Computed values

r²SCAN gives KSb5S8 (No. 7) a cohesive energy E_coh of 3.12 eV atom⁻¹.

r²SCAN predicts that sulvanite copper niobium sulfide has a cohesive energy E_coh of 4.45 eV atom⁻¹.

r²SCAN predicts that CdCl2-type nickel chloride (No. 166) has a cohesive energy E_coh of 3.47 eV atom⁻¹. In the lab, it shows a cohesive energy of 3.33 eV per atom.

r²SCAN+rVV10 gives Cu3KS2 (No. 12) a cohesive energy E_coh of 3.82 eV atom⁻¹.

r²SCAN predicts that kesterite CZTS has a cohesive energy E_coh of 3.62 eV atom⁻¹.

r²SCAN+rVV10 gives Zn3P2S8 (No. 118) a cohesive energy E_coh of 3.41 eV atom⁻¹.

r²SCAN predicts that AlTi2N (No. 194) has a cohesive energy E_coh of 5.72 eV atom⁻¹.

r²SCAN predicts that 1T-chromium ditelluride has a cohesive energy E_coh of 3.03 eV atom⁻¹.